First-principles data

compound & system & method & remark & result \\
\hline
layered hexagonal (held flat) GaN with Ca on 16.7% of the cation sites and Zr on 16.7% of the cation sites & stress-free, one quasi-random Ga32Ca8Zr8N48 cell & r2SCAN+rVV10 & - & effective coordination number of Ga 3.7; mean bond length of Ga 1.989 Å; effective coordination number of Ca 4.8; mean bond length of Ca 2.294 Å; effective coordination number of Zr 4.5; mean bond length of Zr 2.117 Å \\
Se vacancy in freestanding monolayer 2H-WSe$_{2}$ & - & DFT-HSE06 & such values missed their lab check & transition level above valence band (0/-1) 1.71 eV; transition level below conduction band (0/-1) 0.37 eV; transition level relative to the vacuum level (0/-1) -3.77 eV \\
tetragonal Hf$_{0.5}$Zr$_{0.5}$O$_{2}$ (P42/nmc) with cation sites 6.25% occupied by La and O sites 1.56% vacant for compensation and 1.56% vacant uncompensated & σ = 0, single SQS configuration, Hf$_{15}$Zr$_{15}$La$_{2}$O$_{62}$ & DFT-r2SCAN & not checked against measurements; the tetragonal cell is distorted, and is tetragonal only on average & shortest edge of the pseudocubic cell 5.113 Å; middle edge of the pseudocubic cell 5.128 Å; longest edge of the pseudocubic cell 5.223 Å \\
gaseous ZnCl2(C2H4)⁻ & doublet, anion of: dichloro(ethylene)zinc & ωB97X-D3(BJ) & - & Hirshfeld charge on the Zn atom 0.37 e; Hirshfeld charge on each Cl atom -0.48 e; Hirshfeld charge on the ethylene ligand -0.41 e; Hirshfeld spin population on the Zn atom 0.12; Hirshfeld spin population on each Cl atom 0.01; Hirshfeld spin population on the ethylene ligand 0.86 \\
clean Rh(111) surface & Si atom (bonded to 3 N, and to 2 Rh of the surface) of intact adsorbed SiH(NMe2)3, 1.01 nm⁻² coverage & r2SCAN+rVV10 & partly dissociated, with a bond stretched by over 18%; at best metastable, as a reacted form is lower & shortest bond length Si-N 1.76 Å; longest bond length Si-N 2.02 Å; shortest bond length Si-Rh (to the surface) 2.29 Å; longest bond length Si-Rh (to the surface) 2.58 Å; height above the adsorbate-free surface's top heavy atom 2.1 Å \\
amorphous hydrogenated silicon carbonitride (a-SiCN:H) containing 39 at.% hydrogen (Si$_{36}$N$_{22}$C$_{28}$H$_{54}$ model) & reaction Si-H + HBr → Si-Br + H2 of one molecule with one Si-H bond, one representative bond, length 1.49 Å, reacting Si center with 2 H and 2 C neighbors, departing H with 1 Si & r2SCAN+rVV10 & this method missed its lab check on reaction energies; the glass is a bond-switching model & free energy of reaction (each gas at 1 bar, with the by-product removed to the gas, 25 °C) -0.78 eV; free energy of reaction (each gas at 1 bar, with the by-product removed to the gas, 400 °C) -0.69 eV; free energy of reaction (each gas at 1 bar, with the by-product removed to the gas, 900 °C) -0.58 eV \\
clean Mo(110) surface & reaction MoCl5 → MoCl4* + Cl* at a full inhibitor layer of butylphosphonic acid (bound by BuPO3H2 → PC4H10O3* + ½ H2; 5.9 per nm²), 1.54 nm² supercell, gas pressure 10 Pa & transition-state theory on rev-vdW-DF2//r2SCAN+rVV10 & not checked against measurements; each molecule is taken to wait as the bound ion; from a constrained structure, not a true saddle; the adsorbed precursor is ionized, so this holds only at about one per cell; the final products' energy is unknown; with estimated vibrations & log10 of the net rate per site in s⁻¹, ignoring competing reactions (250 °C) -66.0; log10 of the net rate per site in s⁻¹, ignoring competing reactions (400 °C) -51.5; log10 of the net rate per site in s⁻¹, ignoring competing reactions (550 °C) -42.3 \\
the gas-phase dissociative electron attachment e⁻ + CuHCl → CuH⁻ + Cl & - & r2SCAN-D4//ωB97X-D3(BJ) & not checked against measurements & thermochemical threshold energy at 0 K 2.10 eV \\